## free-standing (011) slab of polar orthorhombic (Pca21) Hf<sub>0.5</sub>Zr<sub>0.5</sub>O<sub>2</sub> with 8 cation layers, polar along c, Hf and Zr ordered in alternate layers, positive face with 4 adsorbed H<sub>2</sub>O minus 1 H⁺, negative face with 4 adsorbed H<sub>2</sub>O plus 1 H⁺, all per 37 Å²
r2SCAN+rVV10 results
remark: not checked against measurements
surface excess stress parallel to the cell edge of length 5.25 Å (positive values indicate tension): -0.45 N/m
magnitude of the surface shear stress along the 5.25 Å cell edge: 0.40 N/m